Computed values

Formula; Space group; Functional; Result
spinel CuRh2S4; Fd-3m; DFT (r2SCAN); "Cu phonon band center 143 cm^-1; Rh phonon band center 168 cm^-1; S phonon band center 292 cm^-1"
C₂H₅Li₂NO₆S; Pna2₁; r2SCAN+rVV10; "Li phonon band center 434 cm^-1; C phonon band center 904 cm^-1; O phonon band center 499 cm^-1; N phonon band center 721 cm^-1; H phonon band center 1752 cm^-1; S phonon band center 682 cm^-1"
Ca2CuO2F2; I4/mmm; DFT (r2SCAN); "phonon band centre 279 cm^-1; Debye characteristic temperature from the first moment of the phonon spectrum 535 K; largest gap in the vibrational density of states (VDOS) 0 cm^-1; vibrational energy at 0 K 51.9 meV per atom; isochoric specific heat capacity (298 K) 0.693 J g⁻¹ K⁻¹"
strontium lanthanum tin oxide SrLa₂SnO₆; R3̄; DFT (r2SCAN); "Sr phonon band center 162 cm^-1; La phonon band center 128 cm^-1; Sn phonon band center 212 cm^-1; O phonon band center 368 cm^-1"
NiAs-type chromium antimonide; P6₃/mmc; DFT (r2SCAN); "Cr phonon band center 202 cm^-1; Sb phonon band center 123 cm^-1"
gold scandium tin sulfide AuScSnS₃; Cmcm; DFT (r2SCAN); "Au phonon band center 72 cm^-1; Sc phonon band center 188 cm^-1; Sn phonon band center 87 cm^-1; S phonon band center 236 cm^-1"
rutile tin dioxide; P4₂/mnm; DFT (r2SCAN); "Sn phonon band center 214 cm^-1; O phonon band center 471 cm^-1"
Mn₂HPO₃F₂; Pnma; r2SCAN+U; "Mn phonon band center 193 cm^-1; H phonon band center 1462 cm^-1; P phonon band center 583 cm^-1; O phonon band center 485 cm^-1; F phonon band center 261 cm^-1"
frohbergite (iron ditelluride); -; DFT (r2SCAN); "Fe phonon band center 241 cm^-1; Te phonon band center 144 cm^-1"
Er₂(C₂O₄)(HPO₃)₂·4H₂O; P1̄; DFT (r2SCAN); "Er phonon band center 135 cm^-1; H phonon band center 1633 cm^-1; C phonon band center 988 cm^-1; P phonon band center 590 cm^-1; O phonon band center 465 cm^-1"
intermetallic WAl₁₂; Im3̄; DFT (r2SCAN); "W phonon band center 151 cm^-1; Al phonon band center 242 cm^-1"
Al₃AgAs₂Se₂; P4̄m2; DFT (r2SCAN); "Ag phonon band center 72 cm^-1; Al phonon band center 302 cm^-1; As phonon band center 179 cm^-1; Se phonon band center 148 cm^-1"